Calculated properties

C2* on Co/Si-terminated CoSi2(110) by optB88-vdW//rev-vdW-DF2 (remark: the same calculation in rev-vdW-DF2 missed its lab check) → formation energy with CH4(g) and H2(g) as reference states 3.76 eV
a-InGaZnO4 (low density, 5.24 g/cc), In atom (with a share of the trapped electrons; neighbours O at 2.14, 2.22 and 2.27 Å; nearest metal Zn at 2.80 Å; 3.99 Å from the defect) at interstitial H (charge -1; as a hydroxyl; nearest metals Ga at 2.3 Å, Zn at 2.6 Å, Ga at 2.7 Å, Ga at 3.0 Å and In at 3.6 Å) by LAK on r2SCAN geometries (remark: such values missed their lab check, which had only other elements; a learned potential made the glass; metals trap two of the electrons, and in HSE06 such forms are almost never as stable as charge +1) → ¹¹⁵In NMR quadrupolar coupling parameter C_Q 398 MHz, electric-field-gradient (EFG) asymmetry η 0.69
the reaction cyclo[C(CHCH3)CHCHCHCH]* + O* → cyclo[C(CHCH2)CHCHCHCH]* + OH* on Ir(211) by harmonic transition-state theory on rev-vdW-DF2 (remark: this method missed its lab check on barriers) → log10 of the forward rate constant in site⁻¹ s⁻¹ at 200 °C and unit coverages 0.2, log10 of the forward rate constant in site⁻¹ s⁻¹ at 300 °C and unit coverages 2.4, log10 of the forward rate constant in site⁻¹ s⁻¹ at 400 °C and unit coverages 4.0, log10 of the reverse reaction rate per site in s⁻¹ at unit coverages and 300 °C 0.2
first transition state in the aqueous cleavage of the Si-H bond of Si(SiH3)(CH3)(OH)-H (a cluster model of silicon with carbon) by OH⁻, 3 further explicit waters, etchant at 1 mol/L, associative path; at this point: Si-O forms by ωB97M-V/SMD//B3LYP-D4 → WBI of the Si–H bond to the leaving group 0.83, central Si atomic charge (IAO) 1.07 e, partial charge on the leaving hydrogen from intrinsic atomic orbital analysis -0.25 e, bond order (Wiberg) of the nascent Si–O bond 0.17
reaction Mo(CO)4(PF3)(g) → Mo(CO)4(g) + PF3(g) by r2SCAN-D4//ωB97X-D3(BJ) (remark: not checked against measurements) → dissociation energy at 0 K 1.52 eV
c-In2O3, indium-site cobalt, charge +1, spin 1/2, on the In site with 6 O at a mean 2.18 Å, about S6 symmetry, nucleus: O with 1 Co at 1.94 Å and 3 In at 2.22 to 2.27 Å, 1.94 Å from the atom with the most spin, mean of 6 alike by HSE06 → ¹⁷O isotropic hyperfine coupling constant -1.96 MHz, uniaxial hyperfine constant b of the oxygen-17 nucleus (A∥ = a + 2b) 10.9 MHz, ¹⁷O quadrupole coupling constant -5.81 MHz, EFG asymmetry (Vxx − Vyy)/Vzz 0.31, atomic spin population (Voronoi partitioning) -0.055 electrons, atomic p spin population ρp (PAW sphere) -0.050 electrons
In-Ga-Zn oxide (amorphous, 3:1:2 metal atomic ratio), O atom (neighbours Zn at 1.89 Å (which has 4 O), Zn at 1.99 Å (5 O), In at 2.15 Å (5 O), In at 2.39 Å (4 O); 3.57 Å from the defect) at an O vacancy (charge 0; the missing O was bonded to 2 In and 1 Ga; nearest metals In at 1.7 Å, In at 1.9 Å, Ga at 2.3 Å, In at 3.3 Å and In at 3.7 Å) by r2SCAN (remark: such values missed their lab check; a learned potential made the glass; it may ionize in a larger cell) → oxygen-17 quadrupolar coupling C_Q 1.83 MHz, electric-field-gradient (EFG) asymmetry η 0.84
NBN adsorbed on the Ru (10-15) facet by rev-vdW-DF2 (remark: this method missed its lab check) → formation energy referenced to gas-phase NH3, BH3 and H2 -1.97 eV
isolated neutral Rh–Hf diatomic system, lowest-energy state found, separate α and β spatial orbitals by scalar-relativistic r2SCAN → spin-squared expectation value ⟨S²⟩ at 0.8 Å 3.75, spin-squared expectation value ⟨S²⟩ at 0.9 Å 1.00, spin-squared expectation value ⟨S²⟩ at 1 Å 0.86, spin-squared expectation value ⟨S²⟩ at 1.1 Å 0.86, spin-squared expectation value ⟨S²⟩ at 1.2 Å 0.96, spin-squared expectation value ⟨S²⟩ at 1.3 Å 0.76
CH3-functionalized a-SiO2 with 4.1 Si-CH3 sites per nm², C atom (in a molecule with no bond to the surface; bonded to H, O and C) of intact adsorbed benzaldehyde, surface coverage 0.69 nm⁻² by PBEsol ΔSCF on r2SCAN+rVV10 geometries (remark: its lab check passed, but had no case like this; one small patch, and a learned potential made the glass; at best metastable, as a reacted form is lower) → EB(C 1s) (adsorbate-free surface E_vac = 0, calibrated to one experimental line) 291.70 eV
La_Hf–V_O pair at the 180° domain wall lying in the (100) plane of the polar o-phase (Pca2₁) of HfO2, with the tetragonal pattern reversed and the polar layers in register, charge +1, defect at (0, 0, 0) and (0.25, -0.25, -0.25) of the non-polar parent's cell, 3-fold O site, one defect per 51 Å² of wall, wall moving with oxygen crossing the cation plane by r2SCAN on r2SCAN+rVV10 geometries (remark: not checked against measurements) → DW migration barrier, defect-free, same wall area 0.090 eV
(La,Al):Hf0.5Zr0.5O2, tetragonal P42/nmc, 6.25% La plus 6.25% Al cation-site substitution with compensating vacancies on 3.12% of O sites, zero pressure, one Hf14Zr14La2Al2O62 SQS by HSE06 on r2SCAN+rVV10 geometries (remark: not checked against measurements; the tetragonal cell is distorted, and is tetragonal only on average) → calculated band-gap energy (counting any defect levels) 5.55 eV